AlBr3 adsorbed on α-cristobalite SiO2(101) with 4.9 single silanols per nm² (coverage 0.61 per nm², intact) was studied in rev-vdW-DF2//r²SCAN+rVV10 (remark: the same calculation in r2SCAN+rVV10 missed its lab check; counts from the monomer, though the vapour can be largely dimers), where its ΔE_ads (negative means binding) equals -1.48 eV.
Within r²SCAN+rVV10, HCl-adsorbed fluorinated α-Al2O3(0001) slab with 5.1 terminal and 5.1 bridging F per nm² (coverage 0.73 per nm², intact) (remark: not checked against measurements) is found to have a ΔE_ads (negative means binding) of -0.45 eV.